## Si-terminated TaSi$_2$(10$\bar{1}$2) with one Ta atom 3.3 Å below the surface replaced by Mo
r2SCAN+rVV10 on rescaled rev-vdW-DF2 geometries results
remark: the same calculation in rev-vdW-DF2 missed its lab check on pure metals
substitutional formation energy E$_{form}$ (Mo supplied by solid molybdenum, Ta removed to solid tantalum): 0.16 eV
E$_{seg}$ (vs. equivalent site 4.2 Å deep, negative when this site is preferred): -0.04 eV

## TaN (11$\bar{2}$6) twin boundary (WC type)
PBEsol + Landauer transport results
remark: the same calculation in r2SCAN missed its lab check on pure metals' clean boundaries; sensitive to the cell, as the crystal has few channels
Sharvin-corrected specific resistance: 106 fΩ m²
mean electron reflection probability: 78.1 %
conductance per area from the Landauer formula: 0.007344 ×10¹⁵ S/m²